Computed values

r2SCAN gives tungsten (W) (Im-3m) ((112)[11-1] shear loading, all other σij = 0) a modulus of rigidity at low strain of 173 GPa.

r2SCAN gives MoSi2 (I4/mmm) (C11b structure, in shear on (110) along [1-11], other stresses relaxed) a modulus of rigidity at low strain of 195 GPa.

r2SCAN predicts that magnesia (MgO) (Fm-3m) ((111)[-1-12] shear loading, all other σij = 0) has a modulus of rigidity at low strain of 124 GPa.

r2SCAN predicts that silicon dioxide (SiO2) (P3121) (trigonal α-quartz lattice, (11-20)[0001] shear loading, other strains unconstrained) (remark: the indices depend on the axes' setting, which may be turned 180° about c from the usual one) has a modulus of rigidity at low strain of 50 GPa.